compound & symmetry & system & method & remark & result \\
\hline
MoSiC2 & P-4m2 & Cr substituting for Mo, 12.5% Cr & GGA-PBEsol & - & lattice constant a 3.115 Å; lattice constant c 4.743 Å; mean distance from the doped site to its 4 nearest neighbours 1.963 Å; change in volume per atom -0.985 % \\
ScTi₂Al₄ & I4/mmm & neutral Al antisite on the Ti site, 28-atom host supercell, chemical potentials taken from the elemental phases & GGA-PBEsol & - & formation energy 0.46 eV \\
Cu₂TlAlS₄ & I4̄ & - & HSE06 hybrid DFT & - & calculated band gap 1.36 eV \\
Sc₃SnCN & P3̄m1 & neutral Sc vacancy (next to 6 N), 36-atom supercell & GGA-PBEsol & doubtful & density of states within about 0.4 eV of the Fermi level 0.340 states/eV per atom \\
TaV₂Ga & P4/mmm & Pb dopant on a Ga site, on 1 of 8 sublattice sites & r2SCAN meta-GGA & - & density of states within about 0.4 eV of the Fermi level 0.812 states/eV per atom \\
Cu₂CdIn₂Se₅(010) slab & Cm & 4.1 Å thick & N12 & - & ionization potential 4.70 eV \\
RuIr₃ & P6₃/mmc & Cr dopant on a Ru site, on 1 of 6 sublattice sites & r2SCAN meta-GGA & - & density of states within about 0.4 eV of the Fermi level 1.033 states/eV per atom \\
Ti₂TaMo₆(100) slab & C2/m & 7.7 Å thick & rev-vdW-DF2 & - & density of states within about 0.2 eV of the Fermi level 1.108 states/eV per atom \\
anhydrite III (CaSO₄) & P6₄22 & Y dopant on a Ca site, on 1 of 6 sublattice sites & GGA-PBEsol & - & substitution energy 2.25 eV \\
InAl₅Sb₆ & Pm & - & HSE06 hybrid DFT & - & calculated widest gap near the Fermi level 1.667 eV; calculated gap between filled and empty levels 1.667 eV \\
TaGaOCl₄ & C2 & free-standing 2D crystal, 3 layers thick & rVV10 & - & hole mass (harmonic mean over directions) 0.652 m_e \\
NbMoAl₆(010) slab & C2/m & 7.7 Å thick & r2SCAN meta-GGA & - & calculated band gap 0.00 eV \\